Computed values

[r2SCAN+rVV10] freestanding (101)-oriented tetragonal HfO₂ (P42/nmc) thin film with a thickness of 6 cation layers, indexed on a 3.6 × 3.6 × 5.2 Å cell, bare, doped with 1 Nb for Hf and 1 N for O per 45 Å² cell, dopants in the middle layers (remark: not checked against measurements; the doped film is only metastable): solution energy (taking up monoclinic NbON and giving off monoclinic HfO2) = 0.560 eV per Nb, magnitude of the doping-induced change in the vacuum-level step = 0.03 eV